First-principles data

With r2SCAN meta-GGA, we obtain for monoclinic NaB₂H₇ (space group No. 5) an incompressibility of 17 GPa.